{"formula": "(11-20)-oriented rhombohedral NiFe surface", "sg": "R-3m, rhombohedral", "case": "8.8 Å film", "xc": "GGA-PBE", "mean density of states in a window of roughly ±0.2 eV centred on EF [states/eV per atom]": 1.024, "electron spin polarization in an energy window around EF [%]": -70.65, "maximum local spin moment [Bohr magnetons]": 2.979}
{"formula": "monoclinic ordered Hf0.5Zr0.5STe", "sg": "Pm, monoclinic", "xc": "optB88-vdW", "mean density of states in a window of roughly ±0.2 eV centred on EF [states/eV per atom]": 0.153}
{"formula": "(11-20)-oriented rhombohedral TiTaCAl surface", "sg": "R3m, rhombohedral", "case": "4.6 Å film", "xc": "optB88-vdW", "mean density of states in a window of roughly ±0.2 eV centred on EF [states/eV per atom]": 0.615}
{"formula": "(010)-oriented MnP-type PdSi surface", "sg": "Pnma, orthorhombic", "case": "6.9 Å film", "xc": "GGA-PBEsol", "mean density of states in a window of roughly ±0.2 eV centred on EF [states/eV per atom]": 0.364}
{"formula": "4Hc-TaSe2", "sg": "P63mc, hexagonal", "case": "isolated sheet, 1 layer", "xc": "PBE+D3(BJ)", "mean density of states in a window of roughly ±0.2 eV centred on EF [states/eV per atom]": 0.805}
{"formula": "(110)-oriented tetragonal Hf2TiC3 surface", "sg": "I4/mmm, tetragonal", "case": "9.1 Å film", "xc": "GGA-PBEsol", "mean density of states in a window of roughly ±0.2 eV centred on EF [states/eV per atom]": 0.172}
{"formula": "(11-20)-oriented hcp Ag surface", "case": "7.2 Å film", "xc": "SCC-DFTB (tight binding)", "mean density of states in a window of roughly ±0.2 eV centred on EF [states/eV per atom]": 0.361}
{"formula": "(0001)-oriented trigonal Ni2In3 surface", "sg": "P-3m1, trigonal", "case": "10.7 Å film", "xc": "GGA-PBE", "mean density of states in a window of roughly ±0.2 eV centred on EF [states/eV per atom]": 0.524}
{"formula": "(001)-oriented C49 ZrSi2 surface", "case": "5.5 Å film", "xc": "GGA-PBE", "remark": "doubtful", "mean density of states in a window of roughly ±0.2 eV centred on EF [states/eV per atom]": 0.474}
{"formula": "(010)-oriented monoclinic Pt3Se4Te2 surface", "sg": "C2/m, monoclinic", "case": "3.9 Å film", "xc": "GGA-PBE", "mean density of states in a window of roughly ±0.2 eV centred on EF [states/eV per atom]": 0.224}
{"formula": "WMo2", "sg": "P-3m1", "case": "(10-10) surface, 11.5 Å film", "xc": "r²SCAN", "mean density of states in a window of roughly ±0.2 eV centred on EF [states/eV per atom]": 0.625}
{"formula": "trigonal TiS2", "sg": "P-3m1, trigonal", "xc": "PBE+D3(BJ)", "mean density of states in a window of roughly ±0.2 eV centred on EF [states/eV per atom]": 0.181, "mean Fermi velocity ⟨vF⟩ [10⁵ m/s]": 3.363}